We ran TM on niobium disulfide [P-6m2] and found that its electronic density of states near the Fermi level (within about 0.2 eV) is 0.895 states/eV per atom and its ⟨vF⟩ is 2.298 10⁵ m/s.
We ran r²SCAN-L on Fe6BP2 [P-62m] (treated as non-magnetic) and found that its electronic density of states near the Fermi level (within about 0.2 eV) is 1.224 states/eV per atom.
We ran r²SCAN on GaV2C MAX phase and found that its electronic density of states near the Fermi level (within about 0.2 eV) is 0.568 states/eV per atom.
When Cu4Ni5Ru [P4/mmm] is calculated with LDA, the electronic density of states near the Fermi level (within about 0.2 eV) is 1.392 states/eV per atom.
We ran r²SCAN on AuPt5 [Cmmm] (using the Pt5Ni cell parameters) and found that its electronic density of states near the Fermi level (within about 0.2 eV) is 1.217 states/eV per atom.
When TlNiTe [C2/m] is calculated with OFR2, the electronic density of states near the Fermi level (within about 0.2 eV) is 0.329 states/eV per atom.
We ran LDA on AlZnBa2 [Imm2] (remark: doubtful) and found that its electronic density of states near the Fermi level (within about 0.2 eV) is 0.796 states/eV per atom.
When W2MoHfSi4 [Pmmm] is calculated with LDA, the electronic density of states near the Fermi level (within about 0.2 eV) is 0.599 states/eV per atom.
When Pt2CuAl [Pmmm] is calculated with r²SCAN, the electronic density of states near the Fermi level (within about 0.2 eV) is 0.224 states/eV per atom, the ⟨vF⟩ is 8.912 10⁵ m/s and the energy per atom referenced to the P4/mmm structure is 10.92 meV/atom.
When ScFe2CoC [P4/mmm] is calculated with r²SCAN, the electronic density of states near the Fermi level (within about 0.2 eV) is 0.905 states/eV per atom, the spin polarization near the Fermi level is -42.90 % and the largest on-site spin moment is 2.382 Bohr magnetons.
We ran MS-B86bl on AlPt3 [Cmmm] and found that its electronic density of states near the Fermi level (within about 0.2 eV) is 0.462 states/eV per atom and its ⟨vF⟩ is 4.877 10⁵ m/s.
When Ag3Pt2 [I4/mmm] is calculated with LDA, the electronic density of states near the Fermi level (within about 0.2 eV) is 0.503 states/eV per atom.
We ran r²SCAN+D3(BJ) on Zr3STe5 [P3m1] and found that its electronic density of states near the Fermi level (within about 0.2 eV) is 0.189 states/eV per atom.
We ran HSE06 on Sn2ZrS4Te2 [P-3m1] (at 4 GPa) and found that its electronic density of states near the Fermi level (within about 0.2 eV) is 0.179 states/eV per atom.
When VZrHfSe6 [R3] is calculated with MGGAC, the electronic density of states near the Fermi level (within about 0.2 eV) is 0.566 states/eV per atom, the spin polarization near the Fermi level is 79.93 % and the largest on-site spin moment is 1.602 Bohr magnetons.
We ran PBEsol on MnFe2Pt [I-4m2] (remark: not the ground state) and found that its electronic density of states near the Fermi level (within about 0.2 eV) is 1.274 states/eV per atom, its ⟨vF⟩ is 3.060 10⁵ m/s, its spin polarization near the Fermi level is 15.77 %, its largest on-site spin moment is 1.820 Bohr magnetons, its MAE per atom (> 0 for easy axis) is -0.127 meV/atom and its uniaxial magnetocrystalline anisotropy constant Ku (positive for easy axis) is -1.762 MJ/m³.
We ran r²SCAN+rVV10 on ZrNiSi2 [Cmcm] and found that its electronic density of states near the Fermi level (within about 0.2 eV) is 0.198 states/eV per atom.
We ran PBEsol on Al7Mn2 [C2/m] and found that its electronic density of states near the Fermi level (within about 0.2 eV) is 0.405 states/eV per atom, its spin polarization near the Fermi level is -10.48 % and its largest on-site spin moment is 1.594 Bohr magnetons.
When Cu2PtSc2 [I4/mmm] (-1.6% uniaxial strain parallel to [110]) is calculated with vdW-DF-C09, the electronic density of states near the Fermi level (within about 0.2 eV) is 0.392 states/eV per atom.
We ran vdW-DF-C09 on Ge3C2 [I-4m2] (P = 2 GPa) and found that its electronic density of states near the Fermi level (within about 0.2 eV) is 0.297 states/eV per atom.
We ran EV93 on MoNbF6 [Fm-3m] and found that its electronic density of states near the Fermi level (within about 0.2 eV) is 0.666 states/eV per atom, its spin polarization near the Fermi level is -100 % and its largest on-site spin moment is 2.394 Bohr magnetons.
When GaPtNiRu [F-43m] is calculated with PBEsol, the electronic density of states near the Fermi level (within about 0.2 eV) is 1.462 states/eV per atom and the ⟨vF⟩ is 1.649 10⁵ m/s.
We ran HSE06 on Al6Ag2CoRu [P3m1] (biaxially strained by -3.6% in the (10-10) plane) and found that its electronic density of states near the Fermi level (within about 0.2 eV) is 0.276 states/eV per atom, its strain energy is 32.89 meV/atom and its average in-plane normal stress (+ tensile, − compressive) is -9.478 GPa.
We ran LDA on CuTi3 [Pm-3m] (biaxially strained by -1% in the (110) plane) and found that its electronic density of states near the Fermi level (within about 0.2 eV) is 1.614 states/eV per atom, its ⟨vF⟩ is 1.731 10⁵ m/s, its strain energy is 0.476 meV/atom and its average in-plane normal stress (+ tensile, − compressive) is -0.894 GPa.
When Al2PtCo3Ir2 [Pmmm] (biaxially strained by +0.5% in the (001) plane) is calculated with HISS, the electronic density of states near the Fermi level (within about 0.2 eV) is 0.227 states/eV per atom, the spin polarization near the Fermi level is -22.45 % and the largest on-site spin moment is 2.188 Bohr magnetons.
We ran LDA on dicobalt silicide [P6_3/mmc] and found that its electronic density of states near the Fermi level (within about 0.2 eV) is 0.907 states/eV per atom.
We ran optB88-vdW on Ti3Rh2Ni [P-3m1] (using the NiRh2Al3 cell parameters) and found that its electronic density of states near the Fermi level (within about 0.2 eV) is 1.106 states/eV per atom.
We ran MGGAC on Ni2CoMo2Si4 [P3m1] and found that its electronic density of states near the Fermi level (within about 0.2 eV) is 0.441 states/eV per atom.
We ran HISS+SOC on delta-AuSn [P63/mmc] and found that its electronic density of states near the Fermi level (within about 0.2 eV) is 0.289 states/eV per atom and its ⟨vF⟩ is 12.71 10⁵ m/s.
We ran r²SCAN on YbNiIn2 [Cmcm] (remark: doubtful) and found that its electronic density of states near the Fermi level (within about 0.2 eV) is 2.374 states/eV per atom.
When Mn2TiSc [P4/mmm] is calculated with vdW-DF-cx, the electronic density of states near the Fermi level (within about 0.2 eV) is 1.087 states/eV per atom, the ⟨vF⟩ is 2.931 10⁵ m/s, the spin polarization near the Fermi level is -72.57 % and the largest on-site spin moment is 1.438 Bohr magnetons.
We ran MVS on Mg6SnAl [P4/mmm] (+1.5% biaxial strain in the (100) plane, other dimensions held) and found that its electronic density of states near the Fermi level (within about 0.2 eV) is 0.345 states/eV per atom.